DFT results

According to DFT-r2SCAN, La6RhIr2Pd (R3) has a reflectance (450 nm) of 44 %, a reflectance (550 nm) of 44 %, a reflectance (633 nm) of 43 % and a reflectance (650 nm) of 45 %.